First-principles data

* As4BGa3 [P-43m]: DFT-PBE Hill shear modulus 48.68 GPa, Young's modulus E in the Hill approximation 119.9 GPa, elastic tensor component C11 122.4 GPa, elastic tensor component C12 50.52 GPa, elastic tensor component C44 59.67 GPa
* IrPtW2 [Pmm2]: DFT-r2SCAN volume per atom 15 Å³ per atom